At the GGA-PBEsol level, F on N's site in a stack of monoclinic HfO2(010) between TiN(001) electrodes (in the electrode's outer plane at interface 1, at a site bonded to 5 Ti, 9.4×10¹³ per cm²) (remark: one site in one model; not checked against measurements) shows a formation energy at the Fermi energy of the electrode, using F2 and N2 molecules as chemical potential references of -1.40 eV.